Computed values

HSE06+D3 gives SnNbF6 in C2/m a calculated smallest valence-to-conduction band separation at the same k-point of 2.64 eV and a mass density of 5.14 g/cm3. HSE06 predicts that silver antimony sulfide in P2_1/c has a calculated band-gap energy of 1.3 eV. Measurements on AgSbS2 (phase not stated) find a band gap of 1.72 eV. r²SCAN predicts that the (101) facet of Au2CrV4Nb in P-4m2 has a γ_surf of 2.3 J m⁻². r²SCAN gives the (100) facet of Sn3MoNb12 in Pmmm a γ_surf of 2.2 J m⁻². r2SCAN+DMFT at 600 K with a fixed double counting predicts that PtPd2Fe in P4/mmm (double counting: fixed, kelvin: 600) has a percentage of magnetic-ion-derived states at the poorer edge of the DMFT gap E_g, reported as 0 if E_g is zero or set by a wide band of 0.00 %. r2SCAN+rVV10 gives Zn4Mn4Ba3As4Te5 in P-4m2 a shear modulus μ of 26 GPa and an elastic modulus of 67 GPa. r²SCAN gives Ta2Zr5La3 in Pm a mass density of 7.63 g/cm3, a decomposition energy ΔE_d (compound minus competing phases) of 37 meV per atom, a cohesive energy E_c of 5.58 eV/atom and a density of states at the Fermi energy of 0.89 per eV per atom. HSE06 predicts that VFeS2 in C2/c has a calculated band-gap energy of 1.9 eV. r²SCAN predicts that Nb4Gd3O3 in P2_1/m has a mean atomic volume of 16 Å^3/atom. r²SCAN predicts that BaTa3GaN in P21 has a net magnetic moment μ of 0.0 Bohr magnetons per atom. r2SCAN+rVV10 gives the (211) facet of Co4FeV3 in Im-3m a γ_surf of 3.3 J m⁻². r²SCAN predicts that PtZr4B6 in P-6m2 has a heat of formation of -1.0 eV/atom. PBEsol+DMFT at 600 K with a fixed double counting, paramagnetic predicts that BeFe3Ti3Si2 in P-62m (double counting: fixed, bands: pbesol, kelvin: 600) has an energy gap from paramagnetic DMFT of 0.0 eV, a DMFT quasiparticle mass enhancement m*/m_b of 1.62, a DMFT Sommerfeld coefficient per mole of formula units of 15.2 mJ/(mol K²), a largest long-lived local moment of the paramagnet along a single axis from dynamical mean-field theory of 0.37 μB and a largest instantaneous local magnetic moment along one axis from DMFT of 1.80 μB. r²SCAN predicts that Mo2Hf4La in P4/nmm (remark: the magnetic order is undecided) has a maximum on-site magnetic moment of 0.17 μB, a spontaneous magnetization of 0.01 T and an abs(P(E_F)) of 0.00 %. r²SCAN predicts that the (110) facet of cobalt mononitride in F-43m has a WF of 5.1 eV. r2SCAN+rVV10 gives Cu2AgAsO4 in P-1 (remark: the magnetic order is undecided) a net magnetic moment μ of 0.0 Bohr magnetons per atom. r²SCAN gives Cs7CNBr6 in P1 a K_0 of 15 GPa. r²SCAN predicts that LiFeAs in P4/nmm has a shear modulus μ of 36 GPa and an elastic modulus of 87 GPa. r2SCAN+rVV10 predicts that GeSi2Te5 in P21/c has a heat of formation of -0.1 eV/atom. r²SCAN gives RuPtCu2O5 in P2/m (remark: the magnetic order is undecided) a maximum on-site magnetic moment of 0.82 μB, a spontaneous magnetization of 0.06 T and an abs(P(E_F)) of 7 %. r²SCAN predicts that Hf2CdSrO6 in P4_2/nmc has a net magnetic moment μ of 0.0 Bohr magnetons per atom. r²SCAN gives TiSrC in C2/m (remark: the magnetic order is undecided) a net magnetic moment μ of 0.1 Bohr magnetons per atom. r²SCAN predicts that HfMoC2 in R3m has a net magnetic moment μ of 0.0 Bohr magnetons per atom. r²SCAN gives In2Ag5La in P2_1/m a net magnetic moment μ of 0.0 Bohr magnetons per atom.